DFT results

## amorphous Si<sub>44</sub>O<sub>66</sub> (SiOₓ, x = 1.5), reaction Si-Si + HF → Si-F + H-Si of one molecule with one Si-Si bond, at the bond with the lowest transition state found
PBE0-D3(BJ) on r²SCAN+rVV10 geometries results
remark: barely checked against measurements; the glass is a bond-switching model; probably about 0.2 eV too low, to judge by coupled cluster on molecules
activation barrier (from the molecule's lowest state beside the bond): 1.18 eV

## gallium(III) arsenide [F-43m, #216], ordered alloy formed by replacing 1 out of every 4 As atoms with Sb, neutral Ga4As3Sb cell of symmetry P-43m, in shear on (111) along [11-2], other stresses relaxed
DFT (r2SCAN) results
strain energy (at 42% shear strain): 270.9 meV/atom

## ligand redistribution AlH(CH<sub>3</sub>)<sub>2</sub>(g) + SiH<sub>2</sub>Cl<sub>2</sub>(g) → AlH<sub>2</sub>(CH<sub>3</sub>)(g) + SiHCl<sub>2</sub>CH<sub>3</sub>(g)
ωB97X-D3(BJ) results
Al-C distance (reacting bond in the first reactant): 1.95 Å
Al-C Mayer bond order (reacting bond in the first reactant): 1.06
Hirshfeld charge on the Al in the first reactant: 0.55 e
Si-H distance (reacting bond in the second reactant): 1.47 Å
Si-H Mayer bond order (reacting bond in the second reactant): 0.94
Hirshfeld charge on the Si in the second reactant: 0.35 e

## reaction Ir(Me-amd)* + O* → Ir(CH3NC(CH3)NCH2)* + OH* on Ir(111), Me-amd: N,N'-dimethylacetamidinate
optB88-vdW//rev-vdW-DF2 results
remark: this method puts whole depositions too far uphill
reaction energy (each species adsorbed separately): 0.12 eV

## silanol-terminated SiO<sub>2</sub> (α-cristobalite, (101) face) with 4.9 single ≡Si–OH sites per nm², Si atom (in C2H8NSi; bonded to 2 H and N, and to O of the surface) of the adsorbed product of the step O-SiH(NMe2)2* → O-SiH2(NMe2)* + MeN=CH2 (earlier: SiH(NMe2)3 binds at O-H and loses NMe2 as HNMe2), coverage 0.61 per nm²
r²SCAN+rVV10 results
remark: the product may have lower forms
bond length Si-H: 1.48 Å
bond length Si-N: 1.74 Å
bond length Si-O (to the surface): 1.63 Å
height above the adsorbate-free surface's top heavy atom: 1.6 Å

## fluorinated rutile GeO2(110), with 5.6 terminal F and 5.6 bridging F per nm², etch step *GeF2 + HF(g) → *GeF2-F + H (on 1 O) (HF splitting its H-F bond), at a site with one Ge that starts bonded to O at 1.84, O at 1.84, O at 1.86, O at 1.86, F at 1.92 and F at 1.92 Å, 1.07 nm² cell
rev-vdW-DF2//r²SCAN+rVV10 results
remark: not checked against measurements; sensitive to the slab's thickness
adsorption energy before reaction (negative if bound): -0.26 eV

## Pca2₁ Hf<sub>0.5</sub>Zr<sub>0.5</sub>O<sub>2</sub> with 3.12% C on the cation sites, stress-free, one quasi-random Zr16Hf15CO64 cell, uniform polarization reversal with the polar and spacer layers swapping roles
DFT (r2SCAN) results
remark: the same calculation in r2SCAN+rVV10 missed its lab check; real films switch at far lower fields
intrinsic coercive field from the path's steepest slope (forward): 13.0 MV/cm
intrinsic coercive field from the path's steepest slope (backward): 7.7 MV/cm

## amorphous InGaZnO<sub>4</sub>, O atom (bonded to 1 In, 1 Ga and 1 Zn; 3.06 Å from the defect) at an O vacancy holding two H (charge 0; as two H on metals; the missing O was bonded to 3 In and 1 Zn; nearest metals In at 2.1 Å, In at 2.3 Å, Zn at 2.3 Å, In at 2.4 Å and Zn at 2.9 Å)
DFT (r2SCAN) results
remark: such values missed their lab check; a learned potential made the glass; includes a lasting rearrangement of the glass
quadrupole coupling C_Q of ¹⁷O: -3.66 MHz
field-gradient asymmetry η: 0.65

## gaseous SiBr(OMe), name: bromo(methoxo)silicon
ωB97M-V without VV10//ωB97X-D3(BJ) results
remark: not checked against measurements
mean static electronic polarizability: 10.3 Å³

## amorphous indium gallium zinc oxide with an atomic ratio of In:Ga:Zn = 1:3:6, O atom (bonded to 1 Ga and 2 Zn; 1.73 Å from the defect) at interstitial H (charge +1; as a hydroxyl; nearest metals Zn at 2.4 Å, Zn at 2.5 Å, Zn at 2.7 Å, Ga at 2.9 Å and In at 2.9 Å)
DFT (r2SCAN) results
remark: such values missed their lab check; a learned potential made the glass
quadrupole coupling C_Q of ¹⁷O: -4.08 MHz
field-gradient asymmetry η: 0.32

## CCHC on C-precovered Rh(111) (4.0 C/nm²), 1.01 nm² cell
RPBE//rev-vdW-DF2 results
remark: the same calculation in rev-vdW-DF2 missed its lab check on clean surfaces; the layer rearranges into a higher form than its reference, and a lower one may exist
formation energy (against CH4(g) and H2(g)): 5.42 eV
change in adsorption energy from the clean surface (positive if weaker): 0.52 eV

## amorphous In-Ga-Zn oxide (In:Ga:Zn = 3:1:2), Zn atom (bonded to 4 O; 2.61 Å from the defect) at an O vacancy holding two H (charge +2; as one H on metal and a hydroxyl; the missing O was bonded to 2 In and 1 Ga; nearest metals Ga at 1.8 Å, In at 2.2 Å, In at 2.4 Å, Ga at 3.4 Å and Zn at 3.5 Å)
DFT (r2SCAN) results
remark: not checked against measurements; a learned potential made the glass; without the cell's charged background, about 0.2 eV higher per unit of positive charge; with the core hole its sign may differ
initial-state Zn 1s binding-energy shift (relative to its element's mean in the defect-free film): -0.09 eV
initial-state Zn 1s binding-energy shift (relative to the same atom without the defect): 0.24 eV